Au2B (#194) by HSE06 (remark: without LO-TO splitting) => maximum zone-center phonon frequency (no LO-TO splitting) 402 cm⁻¹
Ni2PtPd (#123) by SOGGA (remark: without LO-TO splitting) => maximum zone-center phonon frequency (no LO-TO splitting) 261 cm⁻¹
Nb4Cu (Fmmm) by HSE06 (remark: without LO-TO splitting) => maximum zone-center phonon frequency (no LO-TO splitting) 212 cm⁻¹
TiMoSi2C4 (P3m1), at 8 GPa by PET-OMat-S (machine-learned potential) (remark: without LO-TO splitting) => maximum zone-center phonon frequency (no LO-TO splitting) 805 cm⁻¹
AlIn3P3As (#6) by r2SCAN (remark: without LO-TO splitting) => maximum zone-center phonon frequency (no LO-TO splitting) 403 cm⁻¹
LaYBi2 (R-3m), +1% biaxial strain in the (10-10) plane, other dimensions held by PBEsol (remark: without LO-TO splitting) => maximum zone-center phonon frequency (no LO-TO splitting) 153 cm⁻¹
Ti2Pd2GeSi (#160) by HSE06 (remark: without LO-TO splitting) => maximum zone-center phonon frequency (no LO-TO splitting) 326 cm⁻¹
Ta2Nb7 (#12), -2% equibiaxial strain in (100) by PBEsol (remark: without LO-TO splitting) => maximum zone-center phonon frequency (no LO-TO splitting) 208 cm⁻¹
AlBP2 (P3m1), +1% uniaxial strain along [1-100] by r2SCAN (remark: without LO-TO splitting) => maximum zone-center phonon frequency (no LO-TO splitting) 700 cm⁻¹
Ta2CrIr (#123) by BLYP (remark: without LO-TO splitting) => maximum zone-center phonon frequency (no LO-TO splitting) 251 cm⁻¹
CdHgZn2Te4 (Cm), +2% uniaxial strain along [100] by PET-OMat-S (machine-learned potential) (remark: without LO-TO splitting) => maximum zone-center phonon frequency (no LO-TO splitting) 160 cm⁻¹
In2Al5Sb7 (I-4m2) by r2SCAN (remark: without LO-TO splitting) => maximum zone-center phonon frequency (no LO-TO splitting) 332 cm⁻¹